First-principles data

HSE06 gives a Si dangling bond (backed by three C) with N in place of the Si near the interface of nitrided SiO2 on the polar faces of 4H-SiC (0.7 Å into the 4H-SiC from interface 1, the Si face, (0001), of 4H-SiC against nitrided SiO2) (remark: one site in one model; shallow levels aren't counted) a most stable defect charge state at the valence-band edge of 4H-SiC of 1 e and a stable charge state for E_F at the 4H-SiC conduction band minimum of 0.00 e.
r2SCAN gives an extra hydrogen atom in an interstitial position near the Al2O3/SiC(0001) boundary (4H polytype) (depth 3.8 Å in the amorphous Al2O3 from interface 2 with the C-face (000-1) 4H-SiC, bonds to 2 O when charged +1, to 1 O when charged -1) (remark: one site in one model; shallow levels aren't counted; includes a wider rearrangement of the stack; involves a charge that breaks a bond of the interface's own; the H stays a proton, with its electrons on the stack's own atoms) a most stable defect charge state at the valence-band edge of 4H-SiC of 1 e and a stable charge state for E_F at the 4H-SiC conduction band minimum of -1 e.